First-principles data

Within HSE06 on r²SCAN+rVV10 geometries, 2H-MoTe2 (P63/mmc) with Se on 6.25% of the Te sites (1.6×10²¹ cm⁻³) (bulk layered crystal, periodic array of neutral dopants, at the undoped r2SCAN+rVV10 lattice, no spin-orbit coupling) (remark: not checked against measurements) is found to have a separation of the K conduction valley above the conduction band edge in the pristine host of 0.175 eV, a doping-induced change in the K conduction-valley energy relative to the CBM of -0.055 eV, a valence-band maximum minus the K valence-valley energy, undoped host of 0.054 eV and a Δ(E_VBM − E_K) of the valence valley at K on doping of 0.039 eV.